1. Ta-Mo-Rh compound Ta2MoRh9 (P4/mmm, No. 123), neutral vacant tantalum site (Va(Ta)), 48-atom host supercell, chemical potentials taken from the elemental phases: PBEsol E_form 4.26 eV